Calculated properties

## In$_{2}$GaSb$_{3}$ in I$\bar{4}$m2
PBE results
remark: doubtful
shear modulus (Hill average): 20.36 GPa
Young's modulus (Hill average): 52.00 GPa
elastic constant C11: 67.93 GPa
elastic constant C12: 19.38 GPa
elastic constant C13: 28.97 GPa
elastic constant C33: 59.43 GPa

## K$_{2}$Sr$_{8}$Si$_{3}$S$_{5}$ in Fmm2
PBE results
remark: doubtful: the average over energy may be far from the value at the Fermi level itself, and can even change the other way
density of states within about 0.4 eV of the Fermi level: 0.472 states/eV per atom

## InSb$_{3}$Te$_{6}$, freestanding sheet
PET-OMAD-S (machine-learned potential) results
formation energy: -0.13 eV per atom

## Nb$_{3}$N$_{2}$ in R$\bar{3}$m
PBEsol results
density of states within about 0.2 eV of the Fermi level: 0.440 states/eV per atom

## Co$_{3}$NiSi$_{8}$ in R$\bar{3}$m, +1% biaxial strain in the (0001) plane
PBE results
calculated band gap: 0.00 eV

## VHfCN in I-4m2
r2SCAN results
density: 10.00 g/cm³
mean distance to the nearest neighbour: 2.135 Å
lattice constant a: 4.387 Å
lattice constant c: 8.813 Å
mean distance from the V site to its 6 nearest neighbours: 2.201 Å

## Zr$_{2}$Ni$_{3}$Si$_{4}$ in Cmce
PBE results
volume: 13.8 Å³ per atom

## Zn5S3SeTe in Imm2, -1.5% biaxial strain in the (001) plane
LAK results
remark: doubtful
hole mass (harmonic mean over directions): 0.484 m_e

## Zr$_{5}$CN$_{4}$ in R$\bar{3}$m
LDA results
volume: 11.8 Å³ per atom

## cubic CsPbF$_{3}$ in Pm$\bar{3}$m
r2SCAN results
hole mass (harmonic mean over directions): 0.363 m_e

## VTiSi2 in Cmmm
PET-OMAD-S (machine-learned potential) results
shear modulus (Hill average): 58.59 GPa
Young's modulus (Hill average): 155.8 GPa
Poisson's ratio (Hill average): 0.329
longitudinal speed of sound in a polycrystal: 6.923 km/s
transverse speed of sound in a polycrystal: 3.492 km/s
elastic Debye temperature: 490.9 K

## lithium nitrate in No. 160
r2SCAN+D3(BJ) results
hole mass (harmonic mean over directions): 1.959 m_e

## In$_{2}$Ga$_{2}$PSb$_{3}$ in Amm2, +0.8% biaxial strain in the (001) plane
PBEsol results
longest distance from In to its first shell of neighbours: 2.834 Å
strain normal to the (001) plane: -0.821 %

## InScSTe2, sheet, +1% biaxial strain in its plane
HSE06 results
calculated smallest direct gap: 1.835 eV

## TiTa$_{2}$Nb$_{3}$N$_{6}$ in P3m1, -0.8% biaxial strain in the (0001) plane
r2SCAN results
volume: 10.5 Å³ per atom

## tetragonal perovskite PbTiO$_{3}$, -2.25% uniaxial strain along [001]
PBE0 results
calculated smallest direct gap: 4.657 eV